DFT results

Within harmonic transition-state theory on optB88-vdW//rev-vdW-DF2, the reaction Rh(EtCp)(CO)2* → Rh(cyclo[C(CHCH3)CHCHCHCH])(CO)2* + H* on Rh(111) (remark: the same calculation in rev-vdW-DF2 missed its lab check on barriers; it probably has a faster way to split) is found to have a log₁₀ of the forward rate constant kf (s⁻¹) at 200 °C of 8.0, a log₁₀ of the forward rate constant kf (s⁻¹) at 300 °C of 8.9, a log₁₀ of the forward rate constant kf (s⁻¹) at 400 °C of 9.5 and a base-10 logarithm of the reactive sticking coefficient at 300 °C of 0.0.

the conversion of BO* to B* + O* on a δ-Ni2Si(100) slab terminated by its Ni layer (bulk axes b < a < c) was studied in harmonic transition-state theory on r2SCAN+rVV10//rev-vdW-DF2 (remark: the same calculation in rev-vdW-DF2 missed its lab check on barriers), where its log₁₀ of the forward rate constant kf (s⁻¹) at 200 °C equals -9.0, its log₁₀ of the forward rate constant kf (s⁻¹) at 300 °C equals -5.3, its log₁₀ of the forward rate constant kf (s⁻¹) at 400 °C equals -2.7 and its log10 of the backward rate constant in site⁻¹ s⁻¹ at 300 °C and unit coverages equals 7.3.

the reaction Al(CH2CHCH2)(N(CH3)2)2* → Al(CH2CHCH2)(N(CH3)2)* + N(CH3)2* on Al/Ir-terminated IrAl(110) was studied in harmonic transition-state theory on optB88-vdW//rev-vdW-DF2 (remark: the same calculation in rev-vdW-DF2 missed its lab check on barriers), where its log₁₀ of the forward rate constant kf (s⁻¹) at 200 °C equals 3.1, its log₁₀ of the forward rate constant kf (s⁻¹) at 300 °C equals 4.9, its log₁₀ of the forward rate constant kf (s⁻¹) at 400 °C equals 6.2, its log10 of the backward rate constant in site⁻¹ s⁻¹ at 300 °C and unit coverages equals 8.0 and its base-10 logarithm of the reactive sticking coefficient at 300 °C equals 0.0.

CH3N(CH)CHCN(CH3)CH3* → CH3N(CH)CHCN(CH2)CH3* + H* on Co(0001) was studied in harmonic transition-state theory on optB88-vdW//rev-vdW-DF2 (remark: the same calculation in rev-vdW-DF2 missed its lab check on barriers), where its log₁₀ of the forward rate constant kf (s⁻¹) at 200 °C equals 4.7, its log₁₀ of the forward rate constant kf (s⁻¹) at 300 °C equals 6.2, its log₁₀ of the forward rate constant kf (s⁻¹) at 400 °C equals 7.2 and its log10 of the backward rate constant in site⁻¹ s⁻¹ at 300 °C and unit coverages equals 5.1.

Within harmonic transition-state theory on rev-vdW-DF2, the reaction Ru(CH3)Cp(CO)2* → Ru(CH3)(CO)2* + (Cp)* on Ru(0001) (remark: this method missed its lab check on barriers; it probably has a faster way to split; DFT didn't follow the whole path) is found to have a log₁₀ of the forward rate constant kf (s⁻¹) at 200 °C of 6.0, a log₁₀ of the forward rate constant kf (s⁻¹) at 300 °C of 7.3, a log₁₀ of the forward rate constant kf (s⁻¹) at 400 °C of 8.2, a log10 of the backward rate constant in site⁻¹ s⁻¹ at 300 °C and unit coverages of -3.2 and a base-10 logarithm of the reactive sticking coefficient at 300 °C of 0.0.

the reaction CuCl* + Zn* → ZnCl* + Cu* on Cu(111) was studied in harmonic transition-state theory on RPBE//rev-vdW-DF2 (remark: the saddle is only one stage's, and another may be higher; a lower minimum lies just before the saddle; DFT didn't follow the whole path), where its log10(kf/s⁻¹) at 200 °C, per site at unit coverages equals 13.0, its log10(kf/s⁻¹) at 300 °C, per site at unit coverages equals 13.1 and its log10(kf/s⁻¹) at 400 °C, per site at unit coverages equals 13.1.

Me-amd* + SiI2* formation from SiI2N(C(CH3)(NCH3))(CH3)* on (110)-oriented, Ru/Si-terminated RuSi in its CsCl-type phase (Me-amd: N,N'-dimethylacetamidinate) was studied in harmonic transition-state theory on r2SCAN+rVV10//rev-vdW-DF2 (remark: the same calculation in rev-vdW-DF2 missed its lab check on barriers; further bonds break past the saddle), where its log₁₀ of the forward rate constant kf (s⁻¹) at 200 °C equals 6.4, its log₁₀ of the forward rate constant kf (s⁻¹) at 300 °C equals 7.5, its log₁₀ of the forward rate constant kf (s⁻¹) at 400 °C equals 8.2 and its log10 of the backward rate constant in site⁻¹ s⁻¹ at 300 °C and unit coverages equals 10.2.

Within harmonic transition-state theory on RPBE//rev-vdW-DF2, the reaction Ni(acac)* → Ni(CH3C(O)CC(CH3)O)* + H* on Al/Ni-terminated NiAl(110) (acac: acetylacetonate) (remark: the barrier may be too low, as DFT didn't follow the whole path) is found to have a log₁₀ of the forward rate constant kf (s⁻¹) at 200 °C of 2.6, a log₁₀ of the forward rate constant kf (s⁻¹) at 300 °C of 4.5, a log₁₀ of the forward rate constant kf (s⁻¹) at 400 °C of 5.8 and a log10 of the backward rate constant in site⁻¹ s⁻¹ at 300 °C and unit coverages of 9.4.

the reaction Ti(NH2)CpCl2* → TiCp(NH)Cl2* + H* on N/Ti-terminated TiN(100) was studied in harmonic transition-state theory on r2SCAN+rVV10//rev-vdW-DF2 (remark: the same calculation in rev-vdW-DF2 missed its lab check on barriers; further bonds break past the saddle), where its log₁₀ of the forward rate constant kf (s⁻¹) at 200 °C equals 1.6, its log₁₀ of the forward rate constant kf (s⁻¹) at 300 °C equals 3.6, its log₁₀ of the forward rate constant kf (s⁻¹) at 400 °C equals 5.0 and its log10 of the backward rate constant in site⁻¹ s⁻¹ at 300 °C and unit coverages equals 8.4.

Ta(NH2)* dissociation to Ta(NH)* + H* over ε-TaN(10-11) with N termination was studied in harmonic transition-state theory on r2SCAN+rVV10//rev-vdW-DF2 (remark: the same calculation in rev-vdW-DF2 missed its lab check on barriers), where its log₁₀ of the forward rate constant kf (s⁻¹) at 200 °C equals 4.1, its log₁₀ of the forward rate constant kf (s⁻¹) at 300 °C equals 5.8, its log₁₀ of the forward rate constant kf (s⁻¹) at 400 °C equals 6.9 and its log10 of the backward rate constant in site⁻¹ s⁻¹ at 300 °C and unit coverages equals -3.9.

Within harmonic transition-state theory on optB88-vdW//rev-vdW-DF2, the reaction Cu(iPr-amd)* → Cu* + iPr-amd* on Al-terminated θ-CuAl2(001) (iPr-amd: N,N'-diisopropylacetamidinate) (remark: the same calculation in rev-vdW-DF2 missed its lab check on barriers; the saddle has no imaginary mode on a rigid slab) is found to have a log₁₀ of the forward rate constant kf (s⁻¹) at 200 °C of 6.4, a log₁₀ of the forward rate constant kf (s⁻¹) at 300 °C of 7.4, a log₁₀ of the forward rate constant kf (s⁻¹) at 400 °C of 8.2 and a base-10 logarithm of the reactive sticking coefficient at 300 °C of 0.0.

Within harmonic transition-state theory on RPBE//rev-vdW-DF2, the reaction of adsorbed HBr with adsorbed O to give adsorbed OH and adsorbed Br on the Si-terminated (112) surface of tetragonal MoSi2 (remark: the surface itself rearranges) is found to have a log10(kf/s⁻¹) at 200 °C, per site at unit coverages of 11.5, a log10(kf/s⁻¹) at 300 °C, per site at unit coverages of 11.5, a log10(kf/s⁻¹) at 400 °C, per site at unit coverages of 11.5 and a log10 of the backward rate constant in site⁻¹ s⁻¹ at 300 °C and unit coverages of -4.5.

Within harmonic transition-state theory on RPBE//rev-vdW-DF2, the reaction C2H5* → CH3* + CH2* on Si-terminated NbSi2(10-12) (remark: the surface itself rearranges) is found to have a log₁₀ of the forward rate constant kf (s⁻¹) at 200 °C of -7.2, a log₁₀ of the forward rate constant kf (s⁻¹) at 300 °C of -3.6, a log₁₀ of the forward rate constant kf (s⁻¹) at 400 °C of -1.1 and a log10 of the backward rate constant in site⁻¹ s⁻¹ at 300 °C and unit coverages of -3.9.

Within harmonic transition-state theory on rev-vdW-DF2, the reaction Co(tmeda)Cl* + Al(CH3)3Cl* → Co(tmeda)(CH3)Cl* + Al(CH3)2Cl* on Al/Co-terminated CoAl(110) (tmeda: tetramethylethylenediamine) (remark: this method missed its lab check on barriers; a lower minimum lies just before the saddle; only an estimate, as no saddle converged) is found to have a log10(kf/s⁻¹) at 200 °C, per site at unit coverages of 4.9, a log10(kf/s⁻¹) at 300 °C, per site at unit coverages of 5.9 and a log10(kf/s⁻¹) at 400 °C, per site at unit coverages of 6.6.

the reaction AlBr2* → AlBr* + Br* on W(110) was studied in harmonic transition-state theory on optB88-vdW//rev-vdW-DF2 (remark: the same calculation in rev-vdW-DF2 missed its lab check on barriers; a bond is so stretched that an adsorbate may be little more than its pieces; the barrier may be far too high, as the path may not begin at the reactant's lowest pose; the path may not begin at the reactant's pose; the saddle is mainly another motion than the bond's breaking), where its log₁₀ of the forward rate constant kf (s⁻¹) at 200 °C equals 8.4, its log₁₀ of the forward rate constant kf (s⁻¹) at 300 °C equals 9.1 and its log₁₀ of the forward rate constant kf (s⁻¹) at 400 °C equals 9.5.

the reaction CH3NCH2* → CH3NCH* + H* on Al-terminated Al3Ta(110) was studied in harmonic transition-state theory on rev-vdW-DF2 (remark: this method missed its lab check on barriers), where its log₁₀ of the forward rate constant kf (s⁻¹) at 200 °C equals 3.5, its log₁₀ of the forward rate constant kf (s⁻¹) at 300 °C equals 5.3, its log₁₀ of the forward rate constant kf (s⁻¹) at 400 °C equals 6.5 and its base-10 logarithm of the reactive sticking coefficient at 300 °C equals -0.1.